DFT results

Task: estimate the LDA result for SSi [Cmc2$_{1}$] (ε_[100] = +0.75%, uniaxial).
Answer: average volume per atom 20.8 Å³/atom

Q: What does r²SCAN give for Zr3AlSe [Cmcm]?
A: The Debye temperature from elastic constants is 367.8 K.

Task: estimate the r²SCAN result for Mg$_{2}$S$_{2}$Se$_{3}$Zn$_{3}$ [Imm2] (biaxial ε$_{∥}$ = +2%, (010) plane).
Answer: average volume per atom 23.3 Å³/atom

Q: What does GGA-PBEsol give for Al$_{2}$Cu$_{3}$Nb [P6$_{3}$/mmc]?
A: The N(E) within ~0.4 eV of E$_{F}$ is 0.382 states/eV per atom, the polycrystalline shear modulus in the Voigt-Reuss-Hill approximation is 64.35 GPa, the E$_{VRH}$ is 169.3 GPa, the C$_{11}$ is 264.5 GPa, the C$_{12}$ is 125.9 GPa and the C$_{13}$ is 80.51 GPa.